[DFT (r2SCAN)] SrAuGa [P6_3/mmc]: volume = 25.2 Å3/atom